First-principles data

According to r2SCAN+rVV10, the reaction Si-H* + HfCp(NMe2)3 → Si-NMe2* + HfH(C5H5)(NMe2)2 (HfCp(NMe2)3 = (cyclopentadienyl)tris(dimethylamido)hafnium) on β-Si₃N₄(0001) with a mixed termination of Si-H at 6.0 nm⁻² and NH at 6.0 nm⁻² (supercell area of 1.50 nm²) has a Bader atomic charge of the Si atom taking part in the reaction, at the transition state of 3.09 e, a Bader atomic charge of the H atom taking part in the reaction, at the transition state of -0.58 e, a Bader atomic charge of the Hf atom taking part in the reaction, at the transition state of 2.34 e and a Bader atomic charge of the N atom taking part in the reaction, at the transition state of -1.40 e.